First-principles data

tetragonal InTlPo2 (#140) | r2SCAN+rVV10 shifted to the HSE06 gap | refractive index perpendicular to the c axis at 589 nm 4.54 | refractive index n_c at 589 nm 5.48